| formula | case | theory | remark | E_B(O 1s) (adsorbate-free surface E_vac = 0, calibrated to one experimental line) [eV] | XPS chemical shift of O 1s from the substrate component [eV] | O 1s initial-state shift vs. the substrate line [eV] | O 1s final-state shift vs. the substrate line [eV] |
|---|---|---|---|---|---|---|---|
| hydroxylated monoclinic HfO2(001), with 7.6 bridging OH per nm² | surface O atom (bonded to 2 Hf, and to Si of the adsorbate; 0.1 Å below the adsorbate-free surface's top heavy atom) beside intact adsorbed SiCl4, coverage 0.95 per nm² | r²SCAN ΔSCF on r²SCAN+rVV10 geometries | its lab check passed, but had no case like this | 536.53 | 1.23 | 0.71 | 0.52 |